Calculated properties

[DFT-r2SCAN] monoclinic AlB₈ (C2/m): formation energy = -0.03 eV per atom